Formula & Symmetry & Case & Functional & Remark & Result & lab value \\
\hline
PdSrTe (110) surface & I4_1md & thickness t = 18.8 Å & GGA-PBEsol & - & ionization potential 3.7 eV & - \\
CoRuZrSc (110) surface & P4mm & thickness t = 4.5 Å & HSE06 hybrid DFT & - & net moment 0.5 μB per atom & - \\
MoPt3 & I4/mmm & - & PET-MAD-S 1.6 (machine-learned potential) & - & volume 15 Å³ per atom & - \\
TiWZr2Te8 & C2/m & isolated sheet, 1 ML & optB86b-vdW & - & calculated band gap 0.0 eV & - \\
ordered In0.25Ga0.75Se & Cm & isolated sheet, 1 ML & DFT-LDA & doubtful & electron affinity 4.3 eV & - \\
AuLa3O6 & P2/m & - & HSE12 & - & median energy of the optical transitions 9.891 eV & - \\
GaFe3 & Pm-3n & - & r2SCAN meta-GGA & - & density of states within about 0.4 eV of the Fermi level 0.572 states/eV per atom; spin polarisation near the Fermi level -33.26 %; largest spin moment on one atom 2.737 μB & GaFe3 (Fm-3m): ordered moment 1.5 μB (for Fe, 298 K, site A) \\
Mn5O8 & R-3m & substitutional Cl impurity at the O site (3-fold site), 1 out of 16 & GGA-PBEsol & - & density of states within about 0.4 eV of the Fermi level 0.485 states/eV per atom; spin polarisation near the Fermi level -55.13 %; net spin moment of the cell 30.17 μB; largest spin moment on one atom 3.743 μB & - \\
SnPt4 (101) surface & I4/m & thickness t = 10.2 Å & GGA-PBEsol & - & calculated band gap 0.0 eV & - \\
SrWO4 (strontium tungstate) & C2/c & substitutional Si impurity at the W site, 1 out of 4 & r2SCAN+rVV10 & - & substitution energy 3.5 eV & - \\
Nb5S4 & I4/m & Cl substituting for S, 1 in 12 & GGA-PBEsol & - & substitution energy 1.5 eV & - \\
orthorhombic yttrium nickelate perovskite (001) surface & - & thickness t = 5.1 Å & PBEsol+DMFT & - & calculated band gap 0.6 eV & - \\
Ti2V2Ir & I4/mmm & (110) surface, 6.4 Å film & SevenNet-l3i5 (machine-learned potential) & - & surface energy 1.7 J/m² & - \\
HfPo & P63/mmc & - & HSE06 hybrid DFT & - & density of states within about 0.4 eV of the Fermi level 0.328 states/eV per atom & - \\
PtRh2YB & P2/m & substitutional Zr impurity at the Y site, 1 out of 6 & HISS & - & density of states within about 0.4 eV of the Fermi level 0.256 states/eV per atom & - \\
ordered Ba0.5Sr0.5Al2 & F-43m & substitutional Ca impurity at the Sr site, 1 out of 4 & WC & - & density of states within about 0.4 eV of the Fermi level 0.526 states/eV per atom & - \\
Al2Pt5Mg (100) surface & I4/mmm & thickness t = 6.0 Å & HSE12 & doubtful: it includes the strain energy of another functional's geometry & surface energy 1.8 J/m² & - \\
Ti2FeLiO6 & R3 & substitutional Cd impurity at the Li site, 1 out of 4 & r2SCAN meta-GGA & not the ground state & net spin moment of the cell 19 μB; largest spin moment on one atom 3.994 μB & - \\
Al2RhZr6 & P-62m & substitutional Hg impurity at the Al site, 1 out of 6 & vdW-DF-cx & doubtful: it includes the strain energy of another functional's geometry & substitution energy -0.1 eV & - \\
Sn2IrZr6 & P-62m & substitutional Pb impurity at the Sn site, 1 out of 6 & r2SCAN meta-GGA & - & lattice constant a 8.033 Å; lattice constant c 3.560 Å; mean distance from the doped site to its 9 nearest neighbours 3.074 Å; change in volume per atom 0.407 % & - \\
ZrSSe & P3m1 & neutral S vacancy (site 4 of 4), pure-element reservoirs, 36-atom supercell & rVV10 & - & defect formation energy 3.5 eV & - \\
SnZrBr6 & C2/m & sheet, 2 layers & HISS+SOC & - & electron affinity 4.1 eV & - \\
Al3Ga4N3P4 & Cm & substitutional C impurity at the N site (next to 4 Al), 1 out of 9 & HSE06 hybrid DFT & - & calculated gap between filled and empty levels 0.000 eV & - \\
Sn4Rh6La & P-6m2 & substitutional Sb impurity at the Sn site (9-fold site), 1 out of 12 & HSE06 hybrid DFT & - & density of states within about 0.4 eV of the Fermi level 0.307 states/eV per atom & - \\
Ru12Sc2P7 & P-6 & - & r2SCAN meta-GGA & - & density of states within about 0.4 eV of the Fermi level 0.491 states/eV per atom & - \\
NiPdGe & P4/nmm & substitutional Pt impurity at the Ni site, 1 out of 8 & rev-vdW-DF2 & - & density of states within about 0.4 eV of the Fermi level 0.232 states/eV per atom & - \\
Nb3C2 (0001) surface & R-3c & thickness t = 15.0 Å & r2SCAN meta-GGA & - & surface energy 3.3 J/m² & - \\
Al2Pt3 (0001) surface & P6_3/mmc & thickness t = 13.0 Å & r2SCAN meta-GGA & - & work function 4.8 eV & - \\
Sn6TeS8 & Cm & - & DFT-LDA & - & density of states within about 0.4 eV of the Fermi level 0.361 states/eV per atom & - \\
W4NbTiN6 & Pmm2 & substitutional C impurity at the N site (site 1 of 4), 1 out of 12 & v2-sregTM & - & density of states within about 0.4 eV of the Fermi level 0.382 states/eV per atom & - \\
triclinic CuWO4 & P-1 & Ru substituting for Cu, 1 in 4 & r2SCAN meta-GGA & not the ground state; doubtful: it includes the strain energy of another functional's geometry & substitution energy 0.2 eV & - \\
In2YRbI6 & R3 & - & r2SCAN meta-GGA & - & volume 48 Å³ per atom & - \\